Simulation summary

At the rev-vdW-DF2 level, cyclo[C(CH3)(Si)CHCHCHCH] adsorbed on Si-terminated PtSi(011) (axes b < a < c) shows a shortest interfacial Si–Pt bond, adsorbate Si to surface Pt of 2.47 Å, a shortest bond between an Si atom of the adsorbate and an Si atom of the surface of 2.63 Å, a shortest interfacial C–Si bond, adsorbate C to surface Si of 1.96 Å, a longest carbon-carbon bond length in the adsorbate of 1.57 Å and a r(C–Si) within the adsorbate of 1.98 Å. According to rev-vdW-DF2, Si2H6 on clean Pt(111) (coverage 0.94 per nm², reacted: split into 2 × SiH (on Pt) and 4 × H (on Pt), 4 Si-H and 1 Si-Si bonds opened) has a closest bonding distance of adsorbate Si to surface Pt of 2.27 Å.